First-principles data

When cubic RuNi3 (Pm-3m, No. 221) (with the lattice vectors of RuPd3) is calculated with PBEsol+DMFT, the largest long-lived d-shell local moment in the paramagnetic state is 1.028 μB, the largest equal-time local magnetic moment of any d shell is 1.812 μB and the quasiparticle mass enhancement is 2.409.
We ran PBEsol+DMFT on orthorhombic LaMnO3 (Imma, No. 74) and found that its largest long-lived d-shell local moment in the paramagnetic state is 3.855 μB and its largest equal-time local magnetic moment of any d shell is 3.990 μB.
We ran PBEsol+DMFT on tetragonal BaPbHfNbO6 (P4/nmm, No. 129) and found that its largest long-lived d-shell local moment in the paramagnetic state is 0.412 μB, its largest equal-time local magnetic moment of any d shell is 1.479 μB and its quasiparticle mass enhancement is 1.416.
When tetragonal CrRhAu (P4/nmm, No. 129) is calculated with PBEsol+DMFT (remark: not the ground state), the largest long-lived d-shell local moment in the paramagnetic state is 1.903 μB, the largest equal-time local magnetic moment of any d shell is 2.752 μB and the quasiparticle mass enhancement is 2.857.
When trigonal MoSn2Se3Te3 (P3m1, No. 156) is calculated with PBEsol+DMFT, the largest long-lived d-shell local moment in the paramagnetic state is 0.477 μB, the largest equal-time local magnetic moment of any d shell is 1.965 μB and the quasiparticle mass enhancement is 1.266.
When trigonal Hf3TiSe7Te (P3m1, No. 156) (with the lattice vectors of Hf3ZrSe7Te) is calculated with PBEsol+DMFT, the largest long-lived d-shell local moment in the paramagnetic state is 0.036 μB, the largest equal-time local magnetic moment of any d shell is 1.490 μB and the quasiparticle mass enhancement is 1.137.
We ran PBEsol+DMFT on hexagonal FeMg6Ge2 (P-62m, No. 189) and found that its largest long-lived d-shell local moment in the paramagnetic state is 1.378 μB, its largest equal-time local magnetic moment of any d shell is 1.946 μB and its quasiparticle mass enhancement is 3.167.
When HfFe4Zr (F-43m) (+2% uniaxial strain along [001], other dimensions held) is calculated with PBEsol+DMFT, the largest long-lived d-shell local moment in the paramagnetic state is 0.804 μB, the largest equal-time local magnetic moment of any d shell is 1.972 μB and the quasiparticle mass enhancement is 1.978.